## surface reaction RhCl(PF3)2(ads) + Si(ads) → Rh(PF3)2(ads) + SiCl(ads) on Rh(211)
optB88-vdW//rev-vdW-DF2 results
remark: the same calculation in rev-vdW-DF2 missed its lab check; a bond is so stretched that an adsorbate may be little more than its pieces; a lower path, on which other bonds change too, may exist; the barrier may be far too high, as the path may not begin at the reactant's lowest pose
activation barrier from the separately adsorbed reactants: 1.52 eV

## reaction TiI4* + Si* → TiI3* + SiI* on Si/Ti-terminated C54-TiSi2(131) (axes a < b < c)
rev-vdW-DF2 results
remark: this method missed its lab check; a lower path, on which other bonds change too, may exist
activation barrier from the separately adsorbed reactants: 1.49 eV

## reaction Mo((CH3)3CN)2(N(CH3)2)2* + O* → Mo((CH3)3CN)2(CH3NCH2)(N(CH3)2)* + OH* on Mo(321) precovered with 7.8 O per nm², 1.67 nm² cell
r2SCAN+rVV10//rev-vdW-DF2 results
remark: the same calculation in rev-vdW-DF2 missed its lab check on clean surfaces' barriers; the layer rearranges into a higher form than its reference, and a lower one may exist; it may split as it lands
activation barrier from the separately adsorbed reactants: 2.01 eV

## the reaction hfac* + CH3OH* → Hhfac* + CH3O* on Ir(211), Hhfac: hexafluoroacetylacetone (enol), hfac: hexafluoroacetylacetonate
optB88-vdW//rev-vdW-DF2 results
remark: the same calculation in rev-vdW-DF2 missed its lab check
activation barrier from the separately adsorbed reactants: 0.17 eV

## elementary step MoF<sub>5</sub>(ads) + H(ads) → MoF<sub>4</sub>(ads) + HF(ads) on tetragonal MoSi<sub>2</sub>(112) (Si termination) precovered with 7.3 H nm⁻², 1.24 nm² cell
r2SCAN+rVV10//rev-vdW-DF2 results
remark: the same calculation in rev-vdW-DF2 missed its lab check on clean surfaces' barriers; the surface itself rearranges; the layer rearranges into a higher form than its reference, and a lower one may exist; the path may rise further; only an estimate, as no saddle converged; further bonds break past the saddle
activation barrier from the separately adsorbed reactants: 2.26 eV

## reaction Ru(Me-amd)2(CO)2* + H* → Ru(Me-amd)(CO)2* + HMe-amd* on Ru(0001) precovered with 5.0 H per nm², 1.59 nm² cell, HMe-amd: N,N'-dimethylacetamidine, Me-amd: N,N'-dimethylacetamidinate
rev-vdW-DF2 results
remark: this method missed its lab check on clean surfaces' barriers; the barrier may be far too high, as the path may not begin at the reactant's lowest pose; the saddle has no imaginary mode on a rigid slab; the search may have missed a lower arrangement of the layer; the barrier may be too low, as DFT didn't follow the whole path; DFT didn't follow the whole path
activation barrier from the separately adsorbed reactants: 1.64 eV